DFT results

CdAu2Cs2 (space group No. 71) was studied in r²SCAN, from the Fermi surface, where its mean plasma frequency equals 3.98 eV. Zr4RaS8 (space group No. 160) was studied in r²SCAN, from the Fermi surface, where its mean plasma frequency equals 2.65 eV. Within r²SCAN, from the Fermi surface, BaPdBi2 (space group Cmcm) is found to have a mean plasma frequency of 3.35 eV. CuSrSi (space group No. 187) was studied in r²SCAN, from the Fermi surface, where its mean plasma frequency equals 4.90 eV.